DFT results

Task: estimate the HSE06 result for AuScBaTe$_3$ (Cmcm) (-0.8% biaxial strain in the (001) plane).
Answer: longest distance from Sc to its first shell of neighbours 3.030 Å and strain normal to the (001) plane 0.432 %

Task: estimate the r²SCAN result for Sc$_4$P$_3$S (Cmmm) (-1.6% biaxial strain in the (100) plane).
Answer: longest distance from Sc to its first shell of neighbours 2.668 Å and strain normal to the (100) plane 0.941 %

Task: estimate the r²SCAN result for orthorhombic perovskite yttrium scandate (-1% uniaxial strain along [001]).
Answer: longest distance from Sc to its first shell of neighbours 2.133 Å and mean transverse strain 0.304 %

Task: estimate the HSE06 result for Y2Ga4ScAlN8 (Amm2) (-2% uniaxial strain along [001]).
Answer: longest distance from Sc to its first shell of neighbours 2.099 Å

Task: estimate the r²SCAN result for Sc4TeS2 (Cmcm).
Answer: longest distance from Sc to its first shell of neighbours 2.601 Å

Q: What does r²SCAN give for GaScY$_6$N$_8$ (P2/m) (+1.5% biaxial strain in the (001) plane)?
A: The longest distance from Sc to its first shell of neighbours is 2.384 Å and the strain normal to the (001) plane is -0.738 %.

Task: estimate the r²SCAN result for Sc4O (Cmce).
Answer: longest distance from Sc to its first shell of neighbours 2.242 Å

Task: estimate the r²SCAN result for Zn$_3$Cu$_2$PdSc$_2$Hf (Amm2) (-1.5% biaxial strain in the (001) plane).
Answer: longest distance from Sc to its first shell of neighbours 3.350 Å and strain normal to the (001) plane 1.600 %

Task: estimate the PBEsol result for FeScC$_2$ (Amm2) (+0.8% biaxial strain in the (001) plane).
Answer: longest distance from Sc to its first shell of neighbours 2.836 Å and strain normal to the (001) plane -0.635 %

Q: What does r²SCAN give for CaSc$_2$O$_4$ (calcium scandate) (Pnma)?
A: The longest distance from Sc to its first shell of neighbours is 2.183 Å.

Task: estimate the r²SCAN result for CoTaScSi$_2$ (C2/m) (+1% biaxial strain in the (010) plane).
Answer: longest distance from Sc to its first shell of neighbours 3.416 Å and strain normal to the (010) plane -0.896 %

Task: estimate the r²SCAN result for Al$_2$GaSc$_3$N$_6$ (Cm) (+1.6% uniaxial strain along [001]).
Answer: longest distance from Sc to its first shell of neighbours 2.485 Å and mean transverse strain -0.354 %

Q: What does r²SCAN give for HfScRu (Pmmm) (-0.75% uniaxial strain along [010])?
A: The longest distance from Sc to its first shell of neighbours is 3.231 Å and the mean transverse strain is 0.259 %.